DFT results

1. Mg2ZrO4 (space group R-3m): DFT-r2SCAN net magnetization 0.00 μB per atom
2. WPt3 (space group Pm-3m): DFT-r2SCAN shear modulus μ 113 GPa, modulus of elasticity 299 GPa